First-principles data

* HfN in Fm-3m, dissolved Ag, rich limits set by the pure elements or spontaneous vacancies, ignoring other compounds: PBEsol on r²SCAN geometries (remark: not checked against measurements) equilibrium interstitial diffusion activation energy Q in the Hf-rich limit, measured from its lowest-energy site 8.26 eV, equilibrium interstitial diffusion activation energy Q in the N-rich limit, measured from its lowest-energy site 10.16 eV
* near-interfacial V_O defect with one H atom added, a-SiO2 on a-InGaZnO4, model #2, 0.5 Å deep in a-SiO2, measured from interface 2: HISS (remark: one site in one model; the passivant doesn't stay bonded at the defect; its depth differs with its charge; the same calculation in HSE06 missed its lab check) +3/+1 CTL referenced to the VBM of amorphous InGaZnO4 2.71 eV
* amorphous SiO2 with 4.1 OH per nm², band of the C-H stretch of CH2 bonded to C and N (the lower in wavenumber of 2 such; one mode per cell) at the reacting site after the step O-H* + O-Hf(NEtMe)3* → (O)2Hf(NEtMe)2* + HNEtMe (earlier: Hf(NEtMe)4 binds at O-H and loses NEtMe as HNEtMe), 1.5 nm² cell: r²SCAN+rVV10 (remark: such values missed their lab check in r2SCAN+rVV10; one small patch, and a learned potential made the glass; the product may have lower forms) ω_harm 2954 cm-1, anharmonic wavenumber estimated from a Morse potential 2822 cm-1, harmonic frequency ω of the deuterated analog (D for H) 2155 cm-1
* second transition state in the aqueous oxidation of the Si-As bond of SiH2(OH)-AsH2 (a cluster model of arsenic-doped silicon) by HO2⁻, 3 further explicit waters, etchant at 1 mol/L, multistep oxidation; at this point: As-O forms, Si-As breaks, O-O breaks and H transfer: B3LYP-D4/C-PCM Si-As bond distance (bond to the leaving group) 2.630 angstrom, abs(ν_imag) 387 cm-1
* InGaZnO4 (amorphous, quench rate = 3 K/ps), 24 In atoms, pristine structure from quench run 3: r²SCAN with semicore states (remark: such values missed their lab check, which had only other elements; a learned potential made the glass) mean abs(C_Q) of In-115 over all sites 220 MHz, average absolute nuclear quadrupole coupling constant (C_Q) of ¹¹⁵In for the 9 sites with 5-fold oxygen coordination 221 MHz, average absolute nuclear quadrupole coupling constant (C_Q) of ¹¹⁵In for the 14 sites with 6-fold oxygen coordination 212 MHz
* the aqueous cleavage of the Si-O bond of SiF3-OSi(OH)3 (a cluster model of SiO2) by HF with H3PO4, 3 further explicit waters, etchant at 1 mol/L, its parts already together, associative path: LC-ωPBE-D3(BJ)/SMD//B3LYP-D4 (remark: this method missed its lab check) Gibbs free energy barrier at 25 °C (largest rise from the reactants or any preceding minimum) 35.5 kJ/mol, decadic logarithm of the Eyring–Polanyi rate per bond in s⁻¹ at 25 °C with the pre-formed etchant complex at 1 mol dm⁻³ 6.6
* In-Ga-Zn oxide (amorphous, 1:1:2 metal atomic ratio), O atom (of a hydroxyl; neighbours In at 2.17 Å (which has 5 O), Zn at 2.26 Å (6 O), In at 2.27 Å (5 O); H at 0.971 Å; 0.97 Å from the defect) at interstitial H (charge +1; as a hydroxyl; nearest metals In at 2.5 Å, In at 2.6 Å, Zn at 2.7 Å, In at 2.8 Å and Zn at 2.8 Å): LAK with a full core hole on r²SCAN geometries (remark: such values missed their lab check; a learned potential made the glass) O K-edge XAS onset shift vs. the same atom in the defect-free structure 1.89 eV, shift of the intensity-weighted mean energy of the O K-edge absorption vs. the same atom with the defect absent 0.93 eV
* In-Ga-Zn oxide (amorphous, 3:1:2 metal atomic ratio), Zn atom (bonded to 4 O; 3.79 Å from the defect) at an O vacancy holding one H (charge +1; as H on metal; the missing O was bonded to 2 In, 1 Ga and 1 Zn; nearest metals Zn at 1.8 Å, In at 2.0 Å, In at 2.1 Å, Ga at 2.8 Å and Ga at 3.5 Å): HSE06 on r²SCAN geometries (remark: such values missed their lab check; a learned potential made the glass) ⁶⁷Zn quadrupole coupling C_Q (eQV_zz/h) -19.3 MHz
* boron-doped amorphous silica (4 B per 15 Si, Si30B8O72 supercell), reaction Si-O + H2O → Si-OH + H-O of one molecule with one Si-O bond, for one 1.62 Å Si–O bond chosen for its low-energy transition state, attacked Si coordinated by 4 O, leaving O by 2 Si, Si–O–Si angle 149°: transition-state theory on r²SCAN+rVV10 (remark: not checked against measurements; the glass is a bond-switching model; no tunnelling or back reaction) log10 of the pre-exponential factor in s⁻¹ at 25 °C, including the zero-point contribution 13.8, log₁₀ k (k in s⁻¹, from the reactant complex, 400 °C) 6.5, decadic logarithm of the rate in s⁻¹, normalised per bond, with the dissolved molecules in equilibrium with 1 bar of gas at 400 °C 0.6, log10 of the pre-exponential factor in s⁻¹ at 400 °C, including the zero-point contribution 12.7, log₁₀ k (k in s⁻¹, from the reactant complex, 900 °C) 8.8, decadic logarithm of the rate in s⁻¹, normalised per bond, with the dissolved molecules in equilibrium with 1 bar of gas at 900 °C 2.6
* cubic AlRu in Pm-3m, Hf on Al's site at the top of the slip by [001] on (110): PBEsol on r²SCAN geometries (remark: not checked against measurements; the reference site may not be converged; the straight path's top, though a path that relaxes sideways is lower) ΔE_seg (site adjacent to the fault plane, nearest position, negative = segregation favored) 0.270 eV, E_seg at the most stable site near the fault, negative for binding -0.007 eV
* silicon at the Σ5 (210)[001] symmetric tilt grain boundary in bcc tungsten, solute on the most highly compressed W site, 0.90 nm² of boundary per solute atom: r2SCAN (remark: this method missed its lab check) segregation energy ΔE_seg from a bulk W substitutional site (negative if bound) -0.82 eV
* wurtzite BeO in P63mc, point defect B(Be): HSE06 (remark: this method missed its lab check) upper limit of the stable charge-state range 1 e, minimum stable charge state -1 e